Computed values

Within HSE06-D3(BJ)//r²SCAN+rVV10, the reaction Bi (adatom) + As (top layer) → Bi (top layer) + As (adatom) (incorporation of an adatom) on clean GaAs(110) (1.35 nm² cell) (remark: not checked against measurements) is found to have an incorporation energy ΔE (exothermic negative) of 0.70 eV.